Calculated properties

Compound  Symmetry  Theory  Energy of mixing from In2AsSb and In2PSb in the Cm structure [meV/atom]
In4AsPSb2  #8  vdW-DF-cx  1.478